Q: What does hybrid DFT (HSE06) give for Pt in an interstitial position (Pt_i) in β-trisilicon tetranitride [P6_3/m, hexagonal] (most stable geometry for each charge state) (remark: not checked against measurements)?
A: The lowest principal value of the elastic dipole (positive if it expands the crystal) (charge 0) is 4.4 eV, the middle principal value of the elastic dipole (positive if it expands the crystal) (charge 0) is 4.4 eV and the highest principal value of the elastic dipole (positive if it expands the crystal) (charge 0) is 8.0 eV.

Q: What does B3LYP-D4/C-PCM with no outer waters give for the [Co(NO2)(H2O)4]⁺ cation in water (distorted octahedral, quartet, ligand bound by 2 O; ligand, in any protonation state: nitrite)?
A: The highest harmonic wavenumber is 3826 cm-1.